- orthorhombic nickelous carbonate (NiCO₃) (Pnma, #62): r2SCAN+U distance between the nearest carbon and oxygen atoms 1.28 Å, distance between the nearest nickel and oxygen atoms 2.05 Å
- orthorhombic Ir₃Ta₂Ti (Cmmm, #65): r2SCAN ⟨V_Bader⟩(Ti) 8.8 Å³, ⟨V_Bader⟩(Ta) 12.9 Å³, ⟨V_Bader⟩(Ir) 19.5 Å³
- triclinic C₂H₁₄Mn₂N₂O₁₀P₂ (P1, #1): r2SCAN+U+rVV10 second-order elastic constant C24 6.4 GPa, second-order elastic constant C25 -3.4 GPa, second-order elastic constant C26 -6.4 GPa, second-order elastic constant C34 0.7 GPa, second-order elastic constant C35 -5.1 GPa, second-order elastic constant C36 -5.7 GPa
- tetragonal Be₂BaAs₂ (I4/mmm, #139): HSE06 calculated band gap 0.69 eV
- triclinic C₁₆H₂₆Cu₂N₄O₁₂ (P1̄, #2): r2SCAN+rVV10 pressure derivative of the band gap -50.5 meV/GPa, calculated dE_g/d ln V 0.81 eV, calculated V(∂Eg^dir/∂V) 0.80 eV, hydrostatic bulk modulus 16.1 GPa
- trigonal MnBa₂F₆ (P3̄m1, #164): r2SCAN+U magnitude of CQ(Mn) 22.6 MHz, highest-frequency Mn NQR line 6.79 MHz, electric field gradient (EFG) Vzz at fluorine nuclei 2.54 ×10²¹ V/m², EFG asymmetry (F) 0.87
- tetragonal ZnNi₄Sr₂Ge₃ (P4̄m2, #115): r2SCAN Sr 4d partial density of states at the Fermi level per eV per Sr atom 0.48, Ni 3d partial density of states at the Fermi level per eV per Ni atom 0.72, Zn 3d partial density of states at the Fermi level per eV per Zn atom 0.013, Ge 4s partial density of states at the Fermi level per eV per Ge atom 0.041, Ge 4p partial density of states at the Fermi level per eV per Ge atom 0.64
- Ti6CuSb2 (P-62m): r2SCAN B0 122 GPa